Task: estimate the SevenNet-l3i5 (machine-learned potential) result for ordered Hf0.5Ti0.5N [P4/mmm].
Answer: compression modulus 273 GPa